Compound & Symmetry & Theory & Result \\
\hline
Cu2AsS4 & I-42m & r2SCAN meta-GGA & electrons per atom (filled shells, Cu 3d) 9.6; band centre from the Fermi level (filled shells, Cu 3d) -2.28 eV; electrons per atom (filled shells, As 4s) 1.5; band centre from the Fermi level (filled shells, As 4s) -13.14 eV; electrons per atom (filled shells, As 4p) 2.7; electrons per atom (filled shells, S 3p) 4.6 \\
Sc6Rh5Ir & Cmmm & r2SCAN meta-GGA & mean Bader charge (Sc) 1.59 e; mean Bader charge (Rh) -1.51 e; mean Bader charge (Ir) -1.95 e \\